| formula | space group | functional | low-frequency dielectric constant |
|---|---|---|---|
| SnMnCs2Te4 | Fddd, no. 70 | r2SCAN+rVV10, with PBEsol+U's ε∞ | 10 |
| AlGa3P4 | I-42m, no. 121 | r2SCAN+rVV10 | 11 |